Within HSE06-D3(BJ)//r2SCAN+rVV10 with a ωB97M-V cluster correction, the reaction H2O(g) → OH* + H* (dissociative adsorption) at the two atoms of one dimer (bare Ge and bare Ge) on Cl-terminated Ge(001)-(2×1) except at the reaction site (2.56 nm² cell) (remark: r2SCAN+rVV10 missed its lab check on barriers) is found to have an activation barrier (from the adsorbed state) of 1.41 eV, a transition-state energy (relative to the separated reactants) of 0.22 eV and a reverse barrier of 1.62 eV.

The etch step (*N)SiF3 + HF(g) + HF(g) → *NH + HF(g) + SiF4(g) (HF breaking the last Si-N back bond, with a second HF as the proton's relay; once the site has reacted with 2 HF) on a-Si3N4 surface at coverages of 4.3 nm⁻² for NH2 and 4.3 nm⁻² for NH (at the Si that starts bonded to F at 1.57, F at 1.58, F at 1.59 and N at 1.68 Å, whose 1.68 Å bond breaks, 1.16 nm² cell) was studied in RPBE//r2SCAN+rVV10 (remark: r2SCAN+rVV10 missed its lab check on barriers; a barrierless path may exist; a higher saddle may lie on the way; a proton is already shared or passed in the adsorbed state; its edge-sharing tetrahedra may be unusually reactive; one patch of a glass that a learned potential made; one site of one small amorphous model; the reference surface relaxed to a lower form; the saddle covers only a later part of the step; the surface is metastable, as it has a lower form), where its activation barrier (from the adsorbed state) equals 1.03 eV.

The etch step (*GeH)(*Si)2Si(OH) + HF(g) → (*GeH)(*Si)2SiF + H2O(g) (HF replacing OH) on Si0.5Ge0.5(100) with coadsorbed OH (on every dimer Si) and H (on every dimer Ge) in an alternating-side pattern along the row (at the Si that starts bonded to O at 1.66, Si at 2.35, Si at 2.36 and Ge at 2.47 Å, whose 1.66 Å bond breaks, 1.22 nm² cell) was studied in r2SCAN+rVV10 (remark: this method missed its lab check on barriers; one random arrangement of the alloy), where its activation barrier (from the adsorbed state) equals 1.13 eV, its transition-state energy (relative to the separated reactants) equals 0.42 eV and its reverse barrier (from the adsorbed products) equals 1.29 eV.

Within r2SCAN+rVV10, the ligand transfer F* + HI → I* + HF, which hands I to a top Si atom (originally bonded to 3 O and 1 F) on amorphous SiO2 surface with an F coverage of 4.1 nm⁻² (1.45 nm² cell) (remark: this method missed its lab check on barriers; one patch of a glass that a learned potential made; the surface is metastable, as it has a lower form) is found to have an activation barrier (from the adsorbed state) of 1.95 eV, a transition-state energy (relative to the separated reactants) of 1.65 eV, a reverse barrier (from the adsorbed products) of 1.06 eV and an overall barrier (largest rise from any state to a later one, desorption included) of 1.95 eV.